First-principles data

With r²SCAN+rVV10 with HSE06 band edges, we obtain for Ru_{i} in cubic Al4Sb3As (P-43m, no. 215) (chemically ordered alloy, elemental reservoirs (Δμ_i = 0 for all species)) (remark: a lower state may be missing; not checked against measurements) a formation energy with Fermi level in mid gap of 1.82 eV and a most stable charge with Fermi level in mid gap of 1 e.
Calculations on As_{Zn} in sphalerite (zinc sulfide) (μ_i = μ_i(pure element) for every species) with r²SCAN with HSE06 band edges (remark: not checked against measurements) yield a formation energy with Fermi level in mid gap of 3.62 eV and a most stable charge with Fermi level in mid gap of 1 e.
With hybrid DFT (HSE06), we obtain for Re_{Al} in tetragonal Al2SbAs (P-4m2, no. 115) (chemically ordered alloy, elemental reservoirs (Δμ_i = 0 for all species)) (remark: a hybrid suits this metal reservoir poorly; not checked against measurements) a formation energy with Fermi level in mid gap of 3.81 eV, a most stable charge with Fermi level in mid gap of 0.00 e, a formation energy with Fermi level at valence band top (charge +1) of 3.38 eV and a formation energy with Fermi level at valence band top (charge 0) of 3.81 eV.
Calculations on W_{Be} in α-beryllium oxide (μ_i = μ_i(pure element) for every species) with rev-vdW-DF2 with HSE06 band edges (remark: not checked against measurements) yield a formation energy with Fermi level in mid gap of 10.72 eV and a most stable charge with Fermi level in mid gap of 1 e.
Calculations on Pt_{Ga} in cubic Ga7AlAs8 (F-43m, no. 216) (ordered compound, not a random alloy, Wyckoff site 4a, 4 × As at d_avg = 2.46 Å, Δμ_i = 0 for every element i (relative to the pure element)) with hybrid DFT (HSE06) (remark: a hybrid suits this metal reservoir poorly; not checked against measurements) yield a formation energy with Fermi level in mid gap of 1.91 eV, a most stable charge with Fermi level in mid gap of 0.00 e, a formation energy with Fermi level at valence band top (charge +1) of 1.59 eV, a formation energy with Fermi level at valence band top (charge 0) of 1.91 eV, a formation energy with Fermi level at valence band top (charge -1) of 2.69 eV and a formation energy with Fermi level at valence band top (charge -2) of 3.94 eV.